DFT results

Formula  Case  Method  Remark  Orientationally averaged static electronic polarizability [Å^3]
gaseous HCOF  name: formyl fluoride  ωB97M-V without VV10//ωB97X-D3(BJ)  not checked against measurements  2.71
gaseous GeF(NH2)  name: amidofluorogermanium  ωB97M-V without VV10//ωB97X-D3(BJ)  not checked against measurements  6.12
gaseous ZnCl(O2CH)  name: chloro(formato)zinc  ωB97M-V without VV10//ωB97X-D3(BJ)  not checked against measurements  7.90
gaseous HI  name: hydrogen iodide  ωB97M-V without VV10//ωB97X-D3(BJ)  not checked against measurements  5.32
gaseous Ta(NH2)  name: amidotantalum  ωB97M-V without VV10//ωB97X-D3(BJ)  not checked against measurements  13.3
gaseous CBr2I  name: dibromoiodomethyl radical  ωB97M-V without VV10//ωB97X-D3(BJ)  not checked against measurements  13.6
gaseous Pd(CO)  name: carbonylpalladium  ωB97M-V without VV10//ωB97X-D3(BJ)  not checked against measurements  6.41
gaseous Y(SiH3)Cl2  name: dichloro(silyl)yttrium  ωB97M-V without VV10//ωB97X-D3(BJ)  not checked against measurements  15.6
gaseous MoO2ClBr  name: bromochlorodioxomolybdenum  ωB97M-V without VV10//ωB97X-D3(BJ)  not checked against measurements  11.8
gaseous SnH2Et  name: ethyldihydridotin  ωB97M-V without VV10//ωB97X-D3(BJ)  not checked against measurements  10.8
gaseous SiH3(OiPr)  name: isopropoxysilane  ωB97M-V without VV10//ωB97X-D3(BJ)  not checked against measurements  10.4
gaseous As2H4  name: diarsane  ωB97M-V without VV10//ωB97X-D3(BJ)  not checked against measurements  10.5
gaseous MoBr(CO)4  name: bromotetracarbonylmolybdenum  ωB97M-V without VV10//ωB97X-D3(BJ)  not checked against measurements  19.9
gaseous RuO2F2  name: difluorodioxoruthenium  ωB97M-V without VV10//ωB97X-D3(BJ)  not checked against measurements  6.45
gaseous BCl(NH3)  name: amminechloroboron  ωB97M-V without VV10//ωB97X-D3(BJ)  not checked against measurements  8.78
gaseous Mo(CF3)Cl5  name: pentachloro(trifluoromethyl)molybdenum  ωB97M-V without VV10//ωB97X-D3(BJ)  not checked against measurements  21.4
gaseous Pd(OH)2  name: dihydroxopalladium  ωB97M-V without VV10//ωB97X-D3(BJ)  not checked against measurements  7.48
gaseous SbF5  name: antimony pentafluoride  ωB97M-V without VV10//ωB97X-D3(BJ)  not checked against measurements  5.48
gaseous InClI  name: chloroiodoindium  ωB97M-V without VV10//ωB97X-D3(BJ)  not checked against measurements  14.1
gaseous AlCl2(NiPr2)  name: dichloro(diisopropylamido)aluminium  ωB97M-V without VV10//ωB97X-D3(BJ)  not checked against measurements  19.7
gaseous As(NCO)3  name: tris(isocyanato)arsine  ωB97M-V without VV10//ωB97X-D3(BJ)  not checked against measurements  13.9
gaseous NiH  name: nickel monohydride  ωB97M-V without VV10//ωB97X-D3(BJ)  not checked against measurements  5.64
gaseous BCl3(NHMe2)  name: trichloro(dimethylamine)boron  ωB97M-V without VV10//ωB97X-D3(BJ)  not checked against measurements  13.5
gaseous BHFCl  name: chlorofluoroborane  ωB97M-V without VV10//ωB97X-D3(BJ)  not checked against measurements  4.42
gaseous Al(CF3)Cl  name: chloro(trifluoromethyl)aluminium  ωB97M-V without VV10//ωB97X-D3(BJ)  not checked against measurements  9.39
gaseous W(OMe)2  name: dimethoxotungsten  ωB97M-V without VV10//ωB97X-D3(BJ)  not checked against measurements; a ground state's spin is unsure  14.1
gaseous GeMe2(SiH3)  name: dimethyl(silyl)germanium  ωB97M-V without VV10//ωB97X-D3(BJ)  not checked against measurements  14.1
gaseous InCpMe  name: (cyclopentadienyl)(methyl)indium  ωB97M-V without VV10//ωB97X-D3(BJ)  not checked against measurements  17.6
gaseous AsH2(CF3)  name: (trifluoromethyl)arsine  ωB97M-V without VV10//ωB97X-D3(BJ)  not checked against measurements  7.19
gaseous SnS  name: tin monosulfide  ωB97M-V without VV10//ωB97X-D3(BJ)  not checked against measurements  9.53
gaseous LaCl2(NEtMe)  name: dichloro(ethylmethylamido)lanthanum  ωB97M-V without VV10//ωB97X-D3(BJ)  not checked against measurements  18.1
gaseous Zn(SH)  name: (sulfanyl)zinc  ωB97M-V without VV10//ωB97X-D3(BJ)  not checked against measurements  8.93